Calculated properties

- amorphous Al$_{2}$O$_{3}$ with 7.2 OH/nm², MoCl5 adsorbed on a full inhibitor layer of (dimethylamino)trimethylsilane (bound by SiMe3(NMe2) + H* → SiC3H9* + C2H7N; 2.7 per nm²), slab cell with a surface area of 1.11 nm²: transition-state theory on optB88-vdW//r2SCAN+rVV10 (remark: not checked against measurements; one patch of a glass that a learned potential made; the slab has a lower form; with estimated vibrations) Arrhenius activation energy of molecular desorption (400 °C) 0.74 eV, log10 of the rate constant of molecular desorption in s⁻¹ (250 °C) 9.4, log10 of the rate constant of molecular desorption in s⁻¹ (400 °C) 11.0, log10 of the rate constant of molecular desorption in s⁻¹ (550 °C) 12.0
- amorphous Si$_{3}$N$_{4}$, surface groups: 4.3 NH$_{2}$/nm² + 4.3 NH/nm², SiH3Cl adsorbed, slab cell with a surface area of 1.16 nm²: transition-state theory on HSE06-D3(BJ)//r2SCAN+rVV10 (remark: not checked against measurements; one patch of a glass that a learned potential made; the slab has a lower form) Arrhenius activation energy of molecular desorption (250 °C) 0.90 eV, log10 of the rate constant of molecular desorption in s⁻¹ (150 °C) 6.2, log10 of the rate constant of molecular desorption in s⁻¹ (250 °C) 8.3, log10 of the rate constant of molecular desorption in s⁻¹ (350 °C) 9.7, log10 of the rate constant of molecular desorption in s⁻¹ (450 °C) 10.7
- bare W(110), HfCl4 adsorbed on a full inhibitor layer of iodoethane (bound by EtI → C2H4* + I* + ½ H2; 2.7 per nm²), less one molecule per cell,, 1.48 nm² cell: transition-state theory on optB88-vdW//r2SCAN+rVV10 (remark: not checked against measurements; the inhibitors move aside, over an unknown barrier; the reference layer relaxed to a lower form; with estimated vibrations) Arrhenius activation energy of molecular desorption (250 °C) 1.50 eV, log10 of the rate constant of molecular desorption in s⁻¹ (150 °C) -0.1, log10 of the rate constant of molecular desorption in s⁻¹ (250 °C) 3.3, log10 of the rate constant of molecular desorption in s⁻¹ (350 °C) 5.6
- TiN (100), bare, MoO2Cl2 adsorbed, slab cell with a surface area of 1.16 nm²: transition-state theory on r2SCAN+rVV10 (remark: not checked against measurements) Arrhenius activation energy of molecular desorption (250 °C) 4.77 eV, log10 of the prefactor of molecular desorption in s⁻¹ (250 °C) 18.8, log10 of the rate constant of molecular desorption in s⁻¹ (150 °C) -38.0, log10 of the rate constant of molecular desorption in s⁻¹ (250 °C) -27.1, log10 of the rate constant of molecular desorption in s⁻¹ (350 °C) -19.8, log10 of the rate constant of molecular desorption in s⁻¹ (450 °C) -14.5
- amorphous SiO$_{2}$ with 4.1 OH/nm², tetrakis(dimethylamido)hafnium adsorbed on a full inhibitor layer of bis(dimethylamino)dimethylsilane (bound by SiMe2(NMe2)2 + H* → SiC4H12N* + C2H7N; 2.1 per nm²), less one molecule per cell,, slab cell with a surface area of 1.45 nm²: transition-state theory on r2SCAN+rVV10 (remark: not checked against measurements; one patch of a glass that a learned potential made; the reference layer relaxed to a lower form; the slab has a lower form; with estimated vibrations) Arrhenius activation energy of molecular desorption (250 °C) 0.65 eV, log10 of the prefactor of molecular desorption in s⁻¹ (250 °C) 19.1, log10 of the rate constant of molecular desorption in s⁻¹ (150 °C) 11.4, log10 of the rate constant of molecular desorption in s⁻¹ (250 °C) 12.9
- bare Ru(0001), MoCl5 adsorbed on a full inhibitor layer of acetic acid (bound by AcOH → C2H3O2* + ½ H2; 7.6 per nm²), less one molecule per cell,, 1.57 nm² cell: transition-state theory on optB88-vdW//r2SCAN+rVV10 (remark: not checked against measurements; the adsorbed precursor is ionized, so this holds only at about one per cell; with estimated vibrations) Arrhenius activation energy of molecular desorption (400 °C) 1.58 eV, log10 of the rate constant of molecular desorption in s⁻¹ (250 °C) 1.6, log10 of the rate constant of molecular desorption in s⁻¹ (400 °C) 5.0, log10 of the rate constant of molecular desorption in s⁻¹ (550 °C) 7.1
- amorphous TiO2 with 4.1 OH per nm², tricarbonyl(trimethylenemethane)ruthenium adsorbed on a full inhibitor layer of acetylacetone (enol) (bound by Hacac + OH* → C5H7O2* + H2O; 2.0 per nm²), 1.46 nm² cell: transition-state theory on optB88-vdW//r2SCAN+rVV10 (remark: not checked against measurements; one patch of a glass that a learned potential made; with estimated vibrations) Arrhenius activation energy of molecular desorption (250 °C) 0.92 eV, log10 of the rate constant of molecular desorption in s⁻¹ (150 °C) 6.6, log10 of the rate constant of molecular desorption in s⁻¹ (250 °C) 8.7, log10 of the rate constant of molecular desorption in s⁻¹ (350 °C) 10.1
- bare copper(111), butanethiol adsorbed, slab cell with a surface area of 0.88 nm²: transition-state theory on optB88-vdW//r2SCAN+rVV10 (remark: not checked against measurements) Arrhenius activation energy of molecular desorption (250 °C) 0.92 eV, log10 of the rate constant of molecular desorption in s⁻¹ (150 °C) 6.3, log10 of the rate constant of molecular desorption in s⁻¹ (250 °C) 8.4, log10 of the rate constant of molecular desorption in s⁻¹ (350 °C) 9.9, log10 of the rate constant of molecular desorption in s⁻¹ (450 °C) 10.8
- amorphous HfO$_{2}$ with 6.7 OH/nm², HfCl4 adsorbed on a full inhibitor layer of 3-hexyne (bound by hexyne + H* → C6H11*; 2.5 per nm²), slab cell with a surface area of 1.19 nm²: transition-state theory on ωB97M-V//r2SCAN+rVV10 (remark: not checked against measurements; one patch of a glass that a learned potential made; with estimated vibrations) Arrhenius activation energy of molecular desorption (250 °C) 1.94 eV, log10 of the rate constant of molecular desorption in s⁻¹ (150 °C) -5.8, log10 of the rate constant of molecular desorption in s⁻¹ (250 °C) -1.4, log10 of the rate constant of molecular desorption in s⁻¹ (350 °C) 1.6
- AlN(0001) with three NH$_{2}$ and one NH$_{3}$ per four surface Al atoms, tetraisopropoxohafnium adsorbed, slab cell with a surface area of 1.00 nm²: transition-state theory on ωB97M-V//r2SCAN+rVV10 (remark: not checked against measurements; crowded by its periodic images; the polar slab has an unscreened field) Arrhenius activation energy of molecular desorption (250 °C) 1.47 eV, log10 of the rate constant of molecular desorption in s⁻¹ (150 °C) 3.2, log10 of the rate constant of molecular desorption in s⁻¹ (250 °C) 6.6, log10 of the rate constant of molecular desorption in s⁻¹ (350 °C) 8.9, log10 of the rate constant of molecular desorption in s⁻¹ (450 °C) 10.5
- bare molybdenum(110), MoCl5 adsorbed on a full inhibitor layer of 1,2,4-triazole (bound by triazole → C2H3N3*; 2.6 per nm²), slab cell with a surface area of 1.54 nm²: transition-state theory on optB88-vdW//r2SCAN+rVV10 (remark: not checked against measurements; with estimated vibrations) Arrhenius activation energy of molecular desorption (400 °C) 2.10 eV, log10 of the rate constant of molecular desorption in s⁻¹ (250 °C) -2.2, log10 of the rate constant of molecular desorption in s⁻¹ (400 °C) 2.4, log10 of the rate constant of molecular desorption in s⁻¹ (550 °C) 5.2
- bare Ir(111), MoCl5 adsorbed, 1.02 nm² cell: transition-state theory on r2SCAN+rVV10 Arrhenius activation energy of molecular desorption (250 °C) 4.05 eV, log10 of the prefactor of molecular desorption in s⁻¹ (250 °C) 19.0, log10 of the rate constant of molecular desorption in s⁻¹ (150 °C) -29.2, log10 of the rate constant of molecular desorption in s⁻¹ (250 °C) -20.0, log10 of the rate constant of molecular desorption in s⁻¹ (350 °C) -13.7, log10 of the rate constant of molecular desorption in s⁻¹ (450 °C) -9.2
- bare cobalt(0001), MoO2Cl2 adsorbed on a full inhibitor layer of acetylacetone (enol) (bound by Hacac → C5H7O2* + ½ H2; 2.7 per nm²), less one molecule per cell,, slab cell with a surface area of 1.47 nm²: transition-state theory on r2SCAN+rVV10 (remark: not checked against measurements; with estimated vibrations) Arrhenius activation energy of molecular desorption (400 °C) 2.39 eV, log10 of the prefactor of molecular desorption in s⁻¹ (400 °C) 17.2, log10 of the rate constant of molecular desorption in s⁻¹ (250 °C) -5.8, log10 of the rate constant of molecular desorption in s⁻¹ (400 °C) -0.6, log10 of the rate constant of molecular desorption in s⁻¹ (550 °C) 2.6
- amorphous Ta$_{2}$O$_{5}$ with 4.7 OH/nm², tetrakis(dimethylamido)hafnium adsorbed on a full inhibitor layer of bis(dimethylamino)dimethylsilane (bound by SiMe2(NMe2)2 + H* → SiC4H12N* + C2H7N; 3.1 per nm²), less one molecule per cell,, slab cell with a surface area of 1.27 nm²: transition-state theory on optB88-vdW//r2SCAN+rVV10 (remark: not checked against measurements; one patch of a glass that a learned potential made; the slab has a lower form; with estimated vibrations) Arrhenius activation energy of molecular desorption (250 °C) 1.00 eV, log10 of the rate constant of molecular desorption in s⁻¹ (150 °C) 7.1, log10 of the rate constant of molecular desorption in s⁻¹ (250 °C) 9.4, log10 of the rate constant of molecular desorption in s⁻¹ (350 °C) 11.0
- amorphous MoO3 with 4.1 OH per nm² (a model of molybdenum's native oxide), MoCl5 adsorbed on a full inhibitor layer of ethanol (bound by EtOH + OH* → C2H5O* + H2O; 3.4 per nm²), 1.46 nm² cell: transition-state theory on HSE06-D3(BJ)//r2SCAN+rVV10 (remark: not checked against measurements; one patch of a glass that a learned potential made; with estimated vibrations) Arrhenius activation energy of molecular desorption (400 °C) 1.16 eV, log10 of the rate constant of molecular desorption in s⁻¹ (250 °C) 6.2, log10 of the rate constant of molecular desorption in s⁻¹ (400 °C) 8.7, log10 of the rate constant of molecular desorption in s⁻¹ (550 °C) 10.3
- amorphous Si2N2O with 1.7 NH2, 3.4 OH and 3.4 NH per nm², Ge2H6 adsorbed, 1.18 nm² cell: transition-state theory on optB88-vdW//r2SCAN+rVV10 (remark: not checked against measurements; one patch of a glass that a learned potential made; the slab has a lower form) Arrhenius activation energy of molecular desorption (250 °C) 0.46 eV, log10 of the rate constant of molecular desorption in s⁻¹ (150 °C) 10.4, log10 of the rate constant of molecular desorption in s⁻¹ (250 °C) 11.5, log10 of the rate constant of molecular desorption in s⁻¹ (350 °C) 12.2, log10 of the rate constant of molecular desorption in s⁻¹ (450 °C) 12.7